DFT results

[r2SCAN meta-GGA] ordered Mg0.5Cd0.25Zn0.25Te in No. 6: formation energy = -0.80 eV/atom
[PBE0@PBE] In2GaN3 in No. 156, +4.5% shear deformation between [1-100] and [0001]: computed smallest direct gap = 1.673 eV